Simulation summary

formula; system; method; remark; maximum restoring force F_max on O [eV/Å]; height gained by the oxygen atom at the force maximum [Å]; off-normal flight angle at the point of O escape [deg]; kinetic energy of O parallel to the surface at the moment of escape [eV]; E_kin of the slab at the instant the ejected O clears the surface [eV]; displacement of the most displaced slab atom as the oxygen atom clears the surface [Å]
amorphous SiO2 with 1.4 free OH per nm²; recoil ejection of O from the surface, kick along the outward normal to the O atom, which has 2 O-Si bonds to the surface and lies 0.64 Å below the highest atom, 1.45 nm² cell at 0 K, one trajectory after a recoil of 11.25 eV; r2SCAN molecular dynamics; a learned potential made the glass; 7.44; 0.89; 16; 0.05; 0.70; 0.50